CsRu2S2 in No. 139 / r2SCAN+rVV10 / modulus of rigidity 47 GPa / Young's modulus of elasticity 116 GPa
Mn3Fe9Rh in No. 1 / DFT-r2SCAN / modulus of rigidity 64 GPa / Young's modulus of elasticity 166 GPa
Ca3Fe4V6O24 in P-1 / DFT-r2SCAN / modulus of rigidity 36 GPa / Young's modulus of elasticity 95 GPa
BaNb8O14 in No. 55 / DFT-r2SCAN / modulus of rigidity 113 GPa / Young's modulus of elasticity 283 GPa
Nb5Ge3C in No. 193 / DFT-r2SCAN / modulus of rigidity 112 GPa / Young's modulus of elasticity 283 GPa
La3InGe in Fmm2 / DFT-r2SCAN / modulus of rigidity 24 GPa / Young's modulus of elasticity 62 GPa
Pd5AuIn3 in P63/mcm / DFT (LDA) / modulus of rigidity 42 GPa / Young's modulus of elasticity 116 GPa
Sr8GaAl11O24Se2 in No. 81 / DFT-r2SCAN / modulus of rigidity 33 GPa / Young's modulus of elasticity 88 GPa
Ni2NbSb in No. 225 / DFT-r2SCAN / modulus of rigidity 22 GPa / Young's modulus of elasticity 63 GPa
Sn4SbSe7 in No. 8 / r2SCAN+rVV10 / modulus of rigidity 17 GPa / Young's modulus of elasticity 43 GPa
Bi(N3)3 in No. 2 / r2SCAN+D4 / modulus of rigidity 13 GPa / Young's modulus of elasticity 34 GPa
Cr4ZnGaC2 in No. 187 / r2SCAN+rVV10 / modulus of rigidity 119 GPa / Young's modulus of elasticity 288 GPa